Calculated properties

According to r2SCAN+rVV10, TiVMoTe6 (Cm, No. 8) has a mean V–neighbor distance (8 nearest neighbors) of 2.804 angstrom and a mean Ti–neighbor distance (8 nearest neighbors) of 2.939 angstrom.

At the GGA-PBEsol level, Ca3GeO5 (P-43m, No. 215) (remark: without LO-TO splitting) shows an ω_max(Γ) of 754 1/cm.

At the HSE level, Mg6LaHf (P4/mmm, No. 123) shows a density of electronic states g(E) within roughly 0.2 eV on either side of the Fermi level of 0.460 states/eV per atom.

At the GGA-PBEsol level, YZrCu2Ge2 (P-6m2, No. 187) shows a lowest Γ-point phonon frequency excluding acoustic modes (imaginary reported as negative) of 114.5 1/cm.

At the HLE16 level, Ga3B4P7 (I-4m2, No. 119) shows a directionally averaged hole effective mass (harmonic mean) of 0.307 m_e.

At the DFT-LDA level, BeMg3Te4 (I-42m, No. 121) shows an average electron effective mass of 0.17 m_e.

According to HSE, FeNiZn2 (P4/mmm, No. 123) has an E_form of -0.12 eV atom⁻¹.

According to GGA-PBEsol, RbMgH2F (P4/mmm) (+1.5% uniaxial strain along [110]) (remark: without LO-TO splitting) has an ω_max(Γ) of 1068 1/cm.

According to PET-OMat-S (machine-learned potential), TiNb2Si2C5 (R3m) has a VRH shear modulus G of 62.20 GPa, a VRH-averaged elastic modulus E of 167.3 GPa, an elastic stiffness coefficient c11 of 296.5 GPa, an elastic stiffness coefficient c12 of 111.5 GPa, an elastic stiffness coefficient c13 of 120.2 GPa and an elastic stiffness coefficient c33 of 324.7 GPa.

According to r²SCAN, In3AlP3As (Cm, No. 8) has an E_form of -0.45 eV atom⁻¹.

According to r²SCAN, LaAgMgAl4 (P4/mmm, No. 123) (with the lattice vectors of LaAgMgIn4) has a density of electronic states g(E) within roughly 0.2 eV on either side of the Fermi level of 0.471 states/eV per atom.

At the r²SCAN level, Rb2PdF5 (P4/mmm) (+2.4% biaxial strain in the (100) plane, other dimensions held) shows a lowest Γ-point phonon frequency excluding acoustic modes (imaginary reported as negative) of 43.78 1/cm.

At the GGA-PBEsol level, K3AuO (Pm-3m) shows an E_form of -0.70 eV atom⁻¹.

According to MACE-MPA-0 (machine-learned potential), AuCuGa2O4 (P-6m2, No. 187) (at p = 16 GPa) has a lowest Γ-point phonon frequency excluding acoustic modes (imaginary reported as negative) of 38.74 1/cm.

At the r²SCAN level, Ta2RhPd (P4/mmm, No. 123) shows a volume per atom of 15.8 Å³/atom.

At the HSE level, CaGaAlS4 (P4/nbm, No. 125) shows a lowest Γ-point phonon frequency excluding acoustic modes (imaginary reported as negative) of 82.21 1/cm.